First-principles data

| crystal | symmetry | case | functional | mean density of states in a window of roughly ±0.4 eV centred on E_F [states/eV per atom] |
|---|---|---|---|---|
| monoclinic HfSi2 (hafnium disilicide) | C2/c, monoclinic | Si-site Co (Co_Si) (next to 4 Hf and 4 Si), 1 of 20 replaced | DFT-PBEsol | 0.323 |